First-principles data

Task: estimate the DFT-r2SCAN result for a Zn atom (bonded to 4 O; 3.77 Å from the defect) at an O vacancy (charge +2; the missing O was bonded to 1 Ga and 2 Zn; nearest metals Zn at 1.9 Å, Zn at 2.1 Å, Ga at 2.6 Å, Ga at 3.1 Å and Zn at 3.2 Å) in amorphous In-Ga-Zn oxide (In:Ga:Zn = 1:1:2) (remark: not checked against measurements; a learned potential made the glass; without the cell's charged background, about 0.2 eV higher per unit of positive charge; with the core hole its sign may differ).
Answer: initial-state Zn 1s binding-energy shift (relative to its element's mean in the defect-free film) 0.31 eV and initial-state Zn 1s binding-energy shift (relative to the same atom without the defect) 0.07 eV

Task: estimate the DFT-PBEsol result for the hcp Ru(0001)/NaCl-type TiN(001)/hcp Ru(0001) double interface enclosing 2 atomic planes of TiN (stacking sequence from the bottom, 16:11:16 surface-cell match, coherency strain at most 2.1%, relative azimuthal rotation of close-packed rows between neighbours 4° then 4°) (remark: the same calculation in r2SCAN missed its lab check; an idealized interface).
Answer: work of adhesion (between the TiN and the upper Ru) 2.34 J/m²

Q: What does r2SCAN+rVV10 give for a free-standing TiO2(001) thin film (rutile, P42/mnm, 16 cation layers) (unpassivated) (remark: not checked against measurements)?
A: The effective coordination number in cation layer 7 (counted from the surface, mean of both faces) is 5.8 and the effective coordination number in cation layer 8 (counted from the surface, mean of both faces) is 5.8.

Task: estimate the DFT-r2SCAN result for L12 Al3Sc (relaxed using the r2SCAN functional).
Answer: product ρλ of resistivity and mean free path (constant mean free path) 13.2 ×10⁻¹⁶ Ω m²

Task: estimate the DFT-PBEsol result for the Ti vacancy near the core of the prismatic-plane edge dislocation with b = 1/3⟨11-20⟩ in Ti in P63/mmc (b = 1/3⟨11-20⟩, line direction [0001], slip plane (1-100), one defect per 9.2 Å of dislocation line) (remark: the same calculation in r2SCAN missed its lab check in other metals).
Answer: binding energy to the dislocation (positive if they attract) 1.81 eV

Task: estimate the r2SCAN+rVV10 result for one Sn atom on a freestanding ML h-BN membrane with a tetra-vacancy (B site and its three nearest-neighbour sites empty) (in the ground-state configuration).
Answer: distance from the sheet's mid-plane 1.88 Å, Bader charge of Sn 0.38 e, Hirshfeld moment of Sn 0.00 μB, net spin moment 0 μB and shortest Sn-B distance 2.28 Å

Q: What does PBEsol on r2SCAN+rVV10 geometries give for an orthorhombic (Pca2_1) Hf0.5Zr0.5O2(001) ferroelectric capacitor with Nb-terminated NbN(111) electrodes at zero bias (abrupt monodomain MFM stack, ordered alloy of 8 cation layers, rs-NbN strained to the ferroelectric's lattice, P with respect to cubic fluorite) (remark: the same calculation in r2SCAN+rVV10 missed its lab check; an electrode reconstructed; a band edge may be pinned at the Fermi level; includes any change in the interface's bonding)?
A: The change in the electron barrier on polarization switching (pointing away from the electrode minus toward it) is 0.49 eV.

Task: estimate the RPBE//r2SCAN+rVV10 result for the removal of one surface atom as H2O(g) on fluorinated bixbyite In2O3(111), with 3.4 bridging F per nm², after adsorbing 2.3 HF per nm² (1.78 nm² cell) (remark: not checked against measurements; a rebuilt layer, which a real surface needn't reach; an upper bound).
Answer: removal energy (at the easiest site found, with any ligands taken from the surface) 0.62 eV

Task: estimate the transition-state theory on ωB97M-V//PBE0-D3(BJ) result for the gas-phase reaction ZnEtCl → ZnHCl + C2H4 (remark: not checked against measurements).
Answer: log10 of the high-pressure rate constant in s⁻¹ (200 °C) -11.4, log10 of the high-pressure rate constant in s⁻¹ (300 °C) -7.1 and log10 of the high-pressure rate constant in s⁻¹ (400 °C) -4.1

Task: estimate the DD-r2SCAN result for a native Si interstitial in alpha-quartz SiO2 (charge-state-specific ground-state geometry) (remark: a doubtful state; the supercell may bias an open shell's anisotropy; depends on the cell's size; not checked against measurements).
Answer: slope of the formation energy with tensile biaxial strain in the (001) plane (charge +1, Fermi level at the valence band top) -175 meV/%, slope of the formation energy with tensile strain under uniaxial stress along [100] (charge +1, Fermi level at the valence band top, minimum over orientations) -117 meV/% and slope of the formation energy with tensile strain under uniaxial stress along [100] (charge +1, Fermi level at the valence band top, maximum over orientations) -15 meV/%

Task: estimate the ωB97M-V//ωB97X-D3(BJ) result for the gas-phase dissociation InBr3(NHMe2)⁺ (in loosely held pieces) → InBr2(NHMe2)⁺ + Br (remark: not checked against measurements).
Answer: dissociation energy at 0 K 0.97 eV

Q: What does DFT-HSE06 give for N_O in amorphous In-Ga-Zn-O (In:Ga:Zn = 5:1:6) (on a host O site, original nearest neighbours Zn (1.90 Å), Zn (1.93 Å) and In (2.09 Å)) (remark: a learned potential made the glass; not checked against measurements, and a related check on crystals missed; one site in one model)?
A: The reaction energy of filling the O vacancy (negative if favourable) (from ½N2, charge 0 when empty and -1 when filled, Fermi level at the conduction band minimum) is 0.94 eV and the reaction energy of filling the O vacancy (negative if favourable) (from ½N2, charge +2 when empty and -1 when filled, Fermi level at the conduction band minimum) is 1.26 eV.

Q: What does DFT-r2SCAN give for a Bi-for-Si substitution in β-Si3N4 in P63/m (q = -1) (remark: such values missed their lab check; the frozen core may make Si's shifts 10 to 20% too large)?
A: The initial-state Si 2p binding-energy shift from the perfect crystal (mean over 2 atoms 2.9 Å from the defect's centre, the lower in value of 2 sorts there) is -0.65 eV, the initial-state Si 2p binding-energy shift from the perfect crystal (mean over 2 atoms 2.9 Å from the defect's centre, the higher in value of 2 sorts there) is -0.52 eV, the initial-state Si 2p binding-energy shift from the perfect crystal (mean over 2 atoms 3.0 Å from the defect's centre) is -0.59 eV, the initial-state Si 2p binding-energy shift from the perfect crystal (one atom 3.7 Å from the defect's centre) is -1.47 eV and the initial-state Si 2p binding-energy shift from the perfect crystal (one atom 3.8 Å from the defect's centre) is -1.50 eV.

Task: estimate the DFT-r2SCAN result for an O atom (bonded to 3 Ga; 2.98 Å from the defect) at an O vacancy (charge 0; the missing O was bonded to 3 Ga; nearest metals Ga at 1.3 Å, Ga at 1.7 Å, Ga at 2.4 Å, Ga at 3.3 Å and Ga at 3.7 Å) in Ga2O3 with an amorphous structure (remark: not checked against measurements; a learned potential made the glass; with the core hole its sign may differ).
Answer: initial-state O 1s binding-energy shift (relative to its element's mean in the defect-free film) -0.22 eV and initial-state O 1s binding-energy shift (relative to the same atom without the defect) -0.20 eV

Q: What does r2SCAN+rVV10 give for a regular In–O bond near the a-SiO2/a-InGaZnO4 interface (model 2) (0.4 Å into the amorphous SiO2 from interface 1, total charge 0, reaction: In-O + HF → In-F + H-O) (remark: one path at one site in one model; the bonds that change differ from those named; not checked against measurements)?
A: The energy of the initial state relative to the neutral site alone and HF in the gas is -0.35 eV and the energy of the transition state relative to the neutral site alone and HF in the gas is 0.85 eV.

Task: estimate the B2GP-PLYP-D3(BJ)//ωB97X-D3(BJ) result for gaseous Ge(SiCl3)Cl3 (name: trichloro(trichlorosilyl)germane).
Answer: vertical ionization energy 10.64 eV